According to DFT-r2SCAN, hexagonal Pd6GeSi2 [P-62m, #189] (+1% uniaxial deformation along [11-20]) has an electronic DOS in a window of about ±0.2 eV centered on the Fermi energy of 0.223 states/eV per atom, a ΔE vs. the undeformed cell of 0.294 meV per atom and a uniaxial stress (+ tensile, − compressive) of 0.655 GPa. According to vdW-DF-cx, InBaH3 [Pm-3m] (on the lattice of LiBaH3) has an electronic DOS in a window of about ±0.2 eV centered on the Fermi energy of 0.396 states/eV per atom. At the revPBE level, BeNi [Pm-3m] shows an electronic DOS in a window of about ±0.2 eV centered on the Fermi energy of 0.490 states/eV per atom, an average Fermi velocity of 4.443 10⁵ m/s, a free-carrier plasma energy averaged over all directions of 6.401 eV and an orientation-averaged ρλ product of 6.844 10⁻¹⁶ Ω m². According to DFT-PBE, orthorhombic NbTi2Si6 [C222, #21] (+1.5% uniaxial deformation along [010]) has an electronic DOS in a window of about ±0.2 eV centered on the Fermi energy of 0.314 states/eV per atom, a ΔE vs. the undeformed cell of 3.011 meV per atom and a uniaxial stress (+ tensile, − compressive) of 4.636 GPa. According to DFT (LDA), hexagonal Co4NiGe [P-6m2, #187] (under 7.5 GPa) has an electronic DOS in a window of about ±0.2 eV centered on the Fermi energy of 1.389 states/eV per atom, a spin polarisation near the Fermi level of -67.17 % and a maximum spin magnetic moment on a single atom of 1.335 μB. According to DFT-PBE, rock-salt TiC [Fm-3m] (-0.75% biaxial strain in the (001) plane) has an electronic DOS in a window of about ±0.2 eV centered on the Fermi energy of 0.149 states/eV per atom, a ΔE vs. the undeformed cell of 2.071 meV per atom and an average in-plane stress (tensile positive) of -4.490 GPa. According to DFT (LDA), a 2D sheet of chromium ditelluride (+1.6% uniaxial strain along the shortest lattice vector) has an electronic DOS in a window of about ±0.2 eV centered on the Fermi energy of 0.635 states/eV per atom, a spin polarisation near the Fermi level of 71.54 %, a maximum spin magnetic moment on a single atom of 2.962 μB, a ΔE vs. the undeformed cell of 1.454 meV per atom and a uniaxial stress (tension positive) of 0.738 N/m. According to MS2, HgHfNSb [P3m1] (remark: doubtful) has an electronic DOS in a window of about ±0.2 eV centered on the Fermi energy of 0.167 states/eV per atom. According to WC, rock-salt cadmium(II) oxide has an electronic DOS in a window of about ±0.2 eV centered on the Fermi energy of 0.046 states/eV per atom. According to DFT-r2SCAN, monoclinic VPtS4 [P2/m, #10] has an electronic DOS in a window of about ±0.2 eV centered on the Fermi energy of 0.430 states/eV per atom, a spin polarisation near the Fermi level of 64.55 % and a maximum spin magnetic moment on a single atom of 1.325 μB. At the vdW-DF2 level, tetragonal Sr2AlBiO6 [P4/mmm, #123] (remark: doubtful) shows an electronic DOS in a window of about ±0.2 eV centered on the Fermi energy of 0.436 states/eV per atom. At the DFT-PBE level, cubic potassium hexachloromolybdate(IV) [Fm-3m, #225] (+1.5% biaxial strain parallel to (111)) shows an electronic DOS in a window of about ±0.2 eV centered on the Fermi energy of 0.570 states/eV per atom, a spin polarisation near the Fermi level of 100 % and a maximum spin magnetic moment on a single atom of 1.695 μB. At the DFT-PBE level, FeB-type titanium monosilicide (+2.4% (100) biaxial strain, out-of-plane dimension fixed) shows an electronic DOS in a window of about ±0.2 eV centered on the Fermi energy of 0.337 states/eV per atom, a ΔE vs. the undeformed cell of 16.48 meV per atom and an average in-plane stress (tensile positive) of 7.761 GPa. According to TPSS, BiRuO3 [R3c] (+1.2% uniaxial strain along [0001]) has an electronic DOS in a window of about ±0.2 eV centered on the Fermi energy of 0.654 states/eV per atom. At the PBE+rVV10L level, C15 YIr2 [Fd-3m, #227] (+1% (001) biaxial strain, out-of-plane dimension fixed) shows an electronic DOS in a window of about ±0.2 eV centered on the Fermi energy of 0.622 states/eV per atom. According to RPBE, tetragonal ordered Sn1.5Ge0.5C [I-4m2, #119] (+1.5% uniaxial deformation along [110]) (remark: doubtful) has an electronic DOS in a window of about ±0.2 eV centered on the Fermi energy of 0.113 states/eV per atom. According to SCAN, trigonal MoIr [P-3m1, #164] has an electronic DOS in a window of about ±0.2 eV centered on the Fermi energy of 0.723 states/eV per atom and an average Fermi velocity of 5.083 10⁵ m/s. According to DFT-PBE, orthorhombic Ag2NiSn [Pmm2, #25] has an electronic DOS in a window of about ±0.2 eV centered on the Fermi energy of 0.480 states/eV per atom. According to DFT (LDA), LiYCu4 [F-43m] has an electronic DOS in a window of about ±0.2 eV centered on the Fermi energy of 0.582 states/eV per atom, a GH of 41.03 GPa, a VRH-averaged elastic modulus E of 110.3 GPa, an elastic stiffness c11 of 170.4 GPa, an elastic stiffness c12 of 91.58 GPa and an elastic stiffness c44 of 42.14 GPa. At the SCAN level, cubic Laves phase LaIr2 (remark: doubtful) shows an electronic DOS in a window of about ±0.2 eV centered on the Fermi energy of 0.591 states/eV per atom. At the DFT (LDA) level, orthorhombic molybdenum diphosphide [Cmc2_1, #36] ([100], [010] shear strain component = +3%) shows an electronic DOS in a window of about ±0.2 eV centered on the Fermi energy of 0.164 states/eV per atom, a ΔE vs. the undeformed cell of 5.254 meV per atom and a shearing stress (τ) of 3.935 GPa. According to optB88-vdW, LaAu3SiAl [P2/m] (-4.5% uniaxial strain along [100], other dimensions held) has an electronic DOS in a window of about ±0.2 eV centered on the Fermi energy of 0.367 states/eV per atom, a ΔE vs. the undeformed cell of 22.93 meV per atom and a uniaxial stress (+ tensile, − compressive) of -8.887 GPa. At the AM05 level, cubic NaPb3 [Pm-3m, #221] shows an electronic DOS in a window of about ±0.2 eV centered on the Fermi energy of 0.511 states/eV per atom, a GH of 11.26 GPa, a VRH-averaged elastic modulus E of 30.28 GPa, an elastic stiffness c11 of 42.34 GPa, an elastic stiffness c12 of 27.69 GPa and an elastic stiffness c44 of 15.01 GPa. According to DFT-PBE, tetragonal Pt2LiIn [P4/mmm, #123] (same cell size and shape as Pt2CuIn) has an electronic DOS in a window of about ±0.2 eV centered on the Fermi energy of 0.303 states/eV per atom and an average Fermi velocity of 8.229 10⁵ m/s. According to optB88-vdW, trigonal HfTiVTe6 [P3m1, #156] has an electronic DOS in a window of about ±0.2 eV centered on the Fermi energy of 0.513 states/eV per atom, a spin polarisation near the Fermi level of 39.53 % and a maximum spin magnetic moment on a single atom of 1.521 μB. At the DFT-PBE level, trigonal Co3Ni2Pd [P-3m1, #164] shows an electronic DOS in a window of about ±0.2 eV centered on the Fermi energy of 1.169 states/eV per atom, a spin polarisation near the Fermi level of -71.27 % and a maximum spin magnetic moment on a single atom of 1.834 μB. At the DFT-r2SCAN level, hexagonal ZrZn3 [P6_3/mmc, #194] shows an electronic DOS in a window of about ±0.2 eV centered on the Fermi energy of 0.392 states/eV per atom. At the DFT-PBE level, trigonal RuCoNiSi6 [P3m1, #156] (+1.5% biaxial strain parallel to (10-10)) shows an electronic DOS in a window of about ±0.2 eV centered on the Fermi energy of 0.378 states/eV per atom. According to DFT (LDA), orthorhombic In3Cu3Sb2 [Pmm2, #25] has an electronic DOS in a window of about ±0.2 eV centered on the Fermi energy of 0.430 states/eV per atom. According to DFT-PBEsol, tetragonal Re2AgGa [P4/mmm, #123] has an electronic DOS in a window of about ±0.2 eV centered on the Fermi energy of 0.831 states/eV per atom and an average Fermi velocity of 4.456 10⁵ m/s. At the DFT-PBE level, monoclinic Ta2MoVC4 [C2/m, #12] (+2% (001) biaxial strain, out-of-plane dimension fixed) shows an electronic DOS in a window of about ±0.2 eV centered on the Fermi energy of 0.407 states/eV per atom, a ΔE vs. the undeformed cell of 19.29 meV per atom and an average in-plane stress (tensile positive) of 14.01 GPa. At the optB88-vdW level, orthorhombic gold dioxide [Fmmm, #69] (starting from Fmmm polymorph 1) shows an electronic DOS in a window of about ±0.2 eV centered on the Fermi energy of 0.935 states/eV per atom and an average Fermi velocity of 2.186 10⁵ m/s.